1. NiTiSb2O8 (space group Cmmm, orthorhombic): DFT-PBEsol net magnetization 0.2 μB per atom
2. Bi2Te3 (space group P-3m1, trigonal), biaxially strained by +2% in the (0001) plane, cell otherwise fixed: HSE06+D3 avg. NN distance rNN 3.102 Å, shortest Te nearest-neighbour distance 3.061 Å, longest center-to-vertex distance in the Te coordination polyhedron 3.266 Å
3. Mg2TeCl2 (space group P-3m1, trigonal): r2SCAN+D3(BJ) ρ 3.445 g cm⁻³, avg. NN distance rNN 2.638 Å, lattice constant a 3.911 Å, unit-cell parameter c 8.992 Å, ⟨d⟩ from the Mg site to its 7 NNs 2.898 Å
4. YbOCl (space group R-3m, rhombohedral), under uniaxial strain of -3% in the [11-20] direction, other dimensions fixed: B3LYP (remark: 4f levels left out) calculated Eg (direct) 6.990 eV
5. Ca2CdPSb (space group Cmc2_1, orthorhombic), +0.5% uniaxial strain parallel to [100]: PET-OMat-S+D3(BJ) (machine-learned potential) E_strained − E_unstrained 0.159 meV/atom, σ (uniaxial, tension positive) 0.394 GPa
6. ZrRh3B (space group Pm-3m, cubic): DFT-r2SCAN volume 14 Å3/atom
7. Fe2CrCSn (space group P4/mmm, tetragonal), biaxially strained by +2% in the (001) plane, cell otherwise fixed: MGGAC net magnetization 1.2 μB per atom
8. Cs3SO4H (space group P-43m), on the lattice of Cs3SO4F: SevenNet-l3i5 (machine-learned potential) G_VRH 11.86 GPa, E_Hill 30.37 GPa, elastic stiffness coefficient c11 38.43 GPa, elastic stiffness coefficient c12 15.38 GPa, elastic stiffness coefficient c44 12.08 GPa, Poisson's ratio from the Hill-averaged bulk and shear moduli 0.281
9. Mo2VSe2Te4 (space group P3m1, trigonal), +2% biaxial strain parallel to (0001): r2SCAN+rVV10 volume 25 Å3/atom
10. Nb8Pt (space group Fmmm, orthorhombic): GFN1-xTB (tight binding) volume 18 Å3/atom
11. HfZr3Pb2As2 (space group P-3m1), P-3m1 order with 0% unlike pairs: r2SCAN+rVV10+SOC (remark: doubtful: it includes the strain energy of another functional's geometry) energy per atom referenced to the P3m1 atomic arrangement 0.872 meV/atom
12. Sr2CuPd3P4 (space group P-4m2, tetragonal), biaxially strained by +3% in the (001) plane, cell otherwise fixed: MS1 (remark: doubtful) electronic density of states near the Fermi level (within about 0.2 eV) 0.408 states/eV per atom
13. BaFePtP2 (space group F222, orthorhombic), -4.5% uniaxial strain parallel to [110]: HSE12 electronic density of states near the Fermi level (within about 0.4 eV) 0.365 states/eV per atom, maximum spin magnetic moment on a single atom 3.161 μB
14. ZrCrGaC (space group P3m1, trigonal): MACE-MPA-0 (machine-learned potential) heat of formation -0.3 eV per atom
15. CaAu5Ge2 (space group Immm, orthorhombic): DFT-PBEsol lowest q = 0 optical phonon frequency ν_opt (minus sign if imaginary) 11.01 cm^-1
16. AgAlSiTe2Se2 (space group C2, monoclinic), ordered C2 structure with 33% unlike-atom pairs: DFT-HSE06 ρ 4.740 g cm⁻³, avg. NN distance rNN 2.425 Å, lattice constant a 8.873 Å, b lattice parameter 10.52 Å, unit-cell parameter c 13.54 Å, cell angle beta (conventional cell) 106.7 deg